| compound | system | functional | remark | result |
|---|---|---|---|---|
| pristine Ru(0001) | reaction Ir(MeCp)(chd) → Ir(MeCp)* + chd* (Ir(MeCp)(chd) = (1,3-cyclohexadiene)(methylcyclopentadienyl)iridium), 1.01 nm² cell | r2SCAN+rVV10 | this method missed its lab check on barriers; crowded by its periodic images; the saddle covers only part of the step | apparent activation energy relative to the separated reactants -2.17 eV |
| amorphous HfO₂ surface bearing 6.7 OH groups per nm² | reaction O-H* + Hf(NMe2)4 → O-Hf(NMe2)3* + HNMe2 (Hf(NMe2)4 = tetrakis(dimethylamido)hafnium) at a full inhibitor layer of 1,2-ethanedithiol (bound by ethanedithiol + OH* → C2H5S2* + H2O; 3.3 per nm²), 1.19 nm² cell | r2SCAN+rVV10 | not checked against measurements; from a constrained structure, not a true saddle; one patch of a glass that a learned potential made | apparent activation energy relative to the separated reactants 0.73 eV; activation barrier relative to the adsorbed state 1.58 eV; transition-state energy difference between the inhibited and uninhibited surfaces (inhibited − uninhibited, each at its best site) 2.78 eV |
| pristine Cu(110) | reaction MoCl5 → MoCl4* + Cl* at a full inhibitor layer of (dimethylamino)trimethylsilane (bound by SiMe3(NMe2) → SiC5H14N* + ½ H2; 1.9 per nm²), 1.08 nm² cell | r2SCAN+rVV10 | not checked against measurements; an unconfirmed saddle; the inhibitors move aside, over an unknown barrier | apparent activation energy relative to the separated reactants -3.45 eV; activation barrier relative to the adsorbed state 0.45 eV; transition-state energy difference between the inhibited and uninhibited surfaces (inhibited − uninhibited, each at its best site) 1.48 eV |
| amorphous SiO2 with 4.1 OH per nm² | reaction O-H* + HfCl4 → O-HfCl3* + HCl at a full inhibitor layer of phenol (bound by phenol + OH* → C6H5O* + H2O; 4.1 per nm²), less one molecule per cell,, 1.45 nm² cell | r2SCAN+rVV10 | not checked against measurements; one patch of a glass that a learned potential made; the slab has a lower form | apparent activation energy relative to the separated reactants 0.66 eV; activation barrier relative to the adsorbed state 1.29 eV; transition-state energy difference between the inhibited and uninhibited surfaces (inhibited − uninhibited, each at its best site) 1.39 eV; reaction energy to the adsorbed products, relative to the separated reactants 0.11 eV; ΔE_rxn (separated reactants → separated products) 0.16 eV |
| clean TiN(100) surface | reaction [C2H5O]* + Ru(chd)(CO)3 → [C2H5O]Ru(chd)(CO)2* + CO (Ru(chd)(CO)3 = tricarbonyl(1,3-cyclohexadiene)ruthenium) at a full inhibitor layer of ethanol (bound by EtOH → C2H5O* + ½ H2; 6.7 per nm²), 1.78 nm² cell | rev-vdW-DF2//r2SCAN+rVV10 | not checked against measurements; from a constrained structure, not a true saddle | apparent activation energy relative to the separated reactants 5.56 eV |
| pristine W(110) | reaction SiH3(NSi2H6) → SiH2(NSi2H6)* + H* at a full inhibitor layer of aniline (bound by aniline → C6H6N* + ½ H2; 2.7 per nm²), less one molecule per cell,, 1.48 nm² cell | r2SCAN+rVV10 | not checked against measurements; from a constrained structure, not a true saddle | apparent activation energy relative to the separated reactants -4.11 eV; transition-state energy difference between the inhibited and uninhibited surfaces (inhibited − uninhibited, each at its best site) 2.80 eV |
| bare Mo(110) | reaction [C8H17O3P]H* + MoCl5 → [C8H17O3P]MoCl4* + HCl at a full inhibitor layer of octylphosphonic acid (bound by OctPO3H2 → PC8H18O3* + ½ H2; 5.9 per nm²), 1.54 nm² cell | rev-vdW-DF2//r2SCAN+rVV10 | not checked against measurements; from a constrained structure, not a true saddle | apparent activation energy relative to the separated reactants 7.06 eV |
| amorphous Al₂O₃ surface bearing 7.2 OH groups per nm² | reaction O-H* + AlMe2(OiPr) → O-AlMe2* + iPrOH (AlMe2(OiPr) = isopropoxodimethylaluminium) at a full inhibitor layer of aniline (bound by aniline + OH* → C6H6N* + H2O; 4.5 per nm²), less one molecule per cell,, 1.11 nm² cell | HSE06-D3(BJ)//r2SCAN+rVV10 | not checked against measurements; one patch of a glass that a learned potential made; the slab has a lower form; the top may be a constrained point on the way into the layer | apparent activation energy relative to the separated reactants 0.14 eV; transition-state energy difference between the inhibited and uninhibited surfaces (inhibited − uninhibited, each at its best site) 2.55 eV |